* ordered Hf0.6Zr0.4N (C2/m, monoclinic): PET-OMat-S (machine-learned potential) isotropic shear modulus μ (Hill approximation) 134.1 GPa, E_VRH 340.3 GPa, Poisson's ratio from the Hill-averaged bulk and shear moduli 0.269
* ordered Al1.25In0.75NP (Cm, monoclinic): PET-OMat-S (machine-learned potential) isotropic shear modulus μ (Hill approximation) 52.77 GPa, E_VRH 135.0 GPa, frequency of the highest optical mode at Γ in the computed cell 569.8 cm-1, energy of mixing ΔE_mix (reference states: In2NP and Al2NP, both in space group Pmc21) 80.10 meV per atom